DFT results

Compound  Case  Method  Remark  Result
isolated neutral Br–Ir diatomic system  lowest state found, impact parameter b = 0, vs. Ecm  scalar-relativistic r2SCAN  not checked against measurements; lacks spin-orbit coupling, which matters here  turning-point distance for a collision energy of 1 eV 1.790 Å; turning-point distance for a collision energy of 3 eV 1.724 Å; turning-point distance for a collision energy of 10 eV 1.589 Å; turning-point distance for a collision energy of 30 eV 1.403 Å; turning-point distance for a collision energy of 100 eV 1.160 Å
isolated neutral Na–Sb diatomic system  lowest state found, impact parameter b = 0, vs. Ecm  scalar-relativistic CCSD(T)  not checked against measurements  turning-point distance for a collision energy of 1000 eV 0.513 Å; turning-point distance for a collision energy of 3000 eV 0.3435 Å
an isolated pair of neutral He and Ar atoms  lowest electronic state found, head-on collision, by centre-of-mass energy  scalar-relativistic CCSD(T)  the same calculation in r2SCAN missed its lab check on noble gases' repulsion below 80 eV  turning-point distance for a collision energy of 1000 eV 0.1906 Å; turning-point distance for a collision energy of 3000 eV 0.0963 Å
isolated neutral B–P diatomic system  lowest state found, impact parameter b = 0, vs. Ecm  scalar-relativistic r2SCAN  not checked against measurements  turning-point distance for a collision energy of 1000 eV 0.2758 Å; turning-point distance for a collision energy of 3000 eV 0.1505 Å
isolated neutral S–Cl diatomic system  lowest state found, impact parameter b = 0, vs. Ecm  scalar-relativistic Hartree-Fock  not checked against measurements  turning-point distance for a collision energy of 1 eV 1.642 Å; turning-point distance for a collision energy of 3 eV 1.554 Å; turning-point distance for a collision energy of 10 eV 1.392 Å; turning-point distance for a collision energy of 30 eV 1.197 Å; turning-point distance for a collision energy of 100 eV 0.945 Å; turning-point distance for a collision energy of 300 eV 0.670 Å
isolated neutral Li–Al diatomic system  lowest state found, impact parameter b = 0, vs. Ecm  scalar-relativistic LDA  not checked against measurements  turning-point distance for a collision energy of 1000 eV 0.1967 Å; turning-point distance for a collision energy of 3000 eV 0.1027 Å
isolated neutral Ba–Pt diatomic system  lowest state found, impact parameter b = 0, vs. Ecm  scalar-relativistic r2SCAN  not checked against measurements  turning-point distance for a collision energy of 300 eV 1.025 Å; turning-point distance for a collision energy of 1000 eV 0.774 Å; turning-point distance for a collision energy of 3000 eV 0.571 Å
isolated neutral Mn–Ru diatomic system  lowest state found, impact parameter b = 0, vs. Ecm  scalar-relativistic r2SCAN  not checked against measurements  turning-point distance for a collision energy of 1 eV 1.644 Å; turning-point distance for a collision energy of 3 eV 1.546 Å; turning-point distance for a collision energy of 10 eV 1.393 Å; turning-point distance for a collision energy of 30 eV 1.218 Å; turning-point distance for a collision energy of 100 eV 1.001 Å; turning-point distance for a collision energy of 300 eV 0.798 Å
isolated neutral Ar–Pt diatomic system  lowest state found, impact parameter b = 0, vs. Ecm  scalar-relativistic CCSD(T)  not checked against measurements; lacks spin-orbit coupling, which matters here  turning-point distance for a collision energy of 1 eV 1.958 Å; turning-point distance for a collision energy of 3 eV 1.792 Å; turning-point distance for a collision energy of 10 eV 1.574 Å; turning-point distance for a collision energy of 30 eV 1.344 Å; turning-point distance for a collision energy of 100 eV 1.076 Å
isolated neutral Se–Mo diatomic system  lowest state found, impact parameter b = 0, vs. Ecm  scalar-relativistic CCSD(T)  not checked against measurements  turning-point distance for a collision energy of 3000 eV 0.4517 Å
isolated neutral Si–Cl diatomic system  lowest state found, impact parameter b = 0, vs. Ecm  scalar-relativistic CCSD(T)  not checked against measurements  turning-point distance for a collision energy of 1 eV 1.549 Å; turning-point distance for a collision energy of 3 eV 1.493 Å; turning-point distance for a collision energy of 10 eV 1.365 Å; turning-point distance for a collision energy of 30 eV 1.180 Å; turning-point distance for a collision energy of 100 eV 0.905 Å; turning-point distance for a collision energy of 300 eV 0.636 Å
isolated neutral Cl–V diatomic system  lowest state found, impact parameter b = 0, vs. Ecm  scalar-relativistic ωB97M-V  not checked against measurements  turning-point distance for a collision energy of 1000 eV 0.4685 Å; turning-point distance for a collision energy of 3000 eV 0.3079 Å